Simulation summary

Ba3P2S8 (P-3m1), (11-20) surface / DFT (r2SCAN) / surface energy 0.29 J/m²
NbW₅(001) surface (Cmmm) / r2SCAN+rVV10 / surface energy 3.69 J/m²
BiAl(BO₃)₂ (C2) / hybrid DFT (HSE06) / lattice thermal conductivity along a at 300 K by the Boltzmann equation in HSE06 3.35 W/(m K) / lattice thermal conductivity along b at 300 K by the Boltzmann equation in HSE06 1.40 W/(m K) / lattice thermal conductivity along c at 300 K by the Boltzmann equation in HSE06 2.46 W/(m K) / free path beyond which half of the heat is carried at 300 K by the Boltzmann equation in HSE06 14.2 nm / mean lattice thermal conductivity with one isotope of each element at 300 K by the Boltzmann equation in HSE06 2.18 W/(m K) / share of the heat-carrying phonons' scattering that is by four-phonon collisions at 300 K by the Boltzmann equation in HSE06 34.1 %
Ho₄Sb₃Te (Pmmm) / DFT (r2SCAN) / phonon-limited resistivity at 300 K 20.3 μΩ cm
SrZn₂O₃ (Cmc2₁) / r2SCAN, of the electrons alone, at long wavelengths / birefringence 0.022 / refractive index 1.943
ZrNi₂Al₅ (I4/mmm) / r2SCAN+rVV10 / magnetic moment 0.00 μB per atom
MnFe₂Sn₃ (Cmmm) / DFT (r2SCAN) / density 7.70 g/cm³ / energy above competing phases 43 meV/atom / cohesive energy 3.68 eV/atom / states at Fermi level 0.61 per eV per atom
MnGaAl₃ (Imma) / DFT (r2SCAN) / bulk modulus 85 GPa
BaCaBi (P4/nmm) / r2SCAN+rVV10 / volume 38.7 Å³ per atom
Ac₅GeTe₄ (I4/m), wavelength: 555, thickness: 200 / PBEsol, from the optical spectrum / plasma energy of the free electrons 3.95 eV
MgSn₂O₃ (Pnma) / hybrid DFT (HSE06) / theoretical band gap 1.62 eV
Ba6IrO2 (C2/c) / r2SCAN, with independent particles / film's extinction coefficient k at 365 nm 1.24 / film's refractive index n at 365 nm 1.49
C40 TaSi2 (P6222) / DFT (r2SCAN) / magnetic moment 0.00 μB per atom
O3-NaTiO₂ (R-3m) / r2SCAN+U / bulk modulus 117 GPa
lanthanum fluoroselenide (LaSeF) (P6₃/mmc), (10-10) facet / DFT (r2SCAN) / ionization energy 5.24 eV
YSc₂N₃ (P-3m1) / strained cells' levels (r2SCAN, without spin-orbit coupling) / holes' deformation potential 3.3 eV